Computed values

| compound | case | functional | remark | energy relative to AbbA BaaB stacking [meV per unit cell] | van der Waals gap (distance between facing atomic planes) [angstrom] | change in electrostatic potential from the bottom vacuum to the top vacuum [mV] |
|---|---|---|---|---|---|---|
| bilayer of GaSe-type GaInTe2 (Te-Ga-In-Te from the bottom) with its upper layer shifted 7/12 of the cell's long diagonal from AbbA AccA stacking | sites lettered from the bottom, anions in capitals, AbbA BaaB is at 1/3 | r2SCAN+rVV10 | not checked against measurements | 12.59 | 3.531 | -244.1 |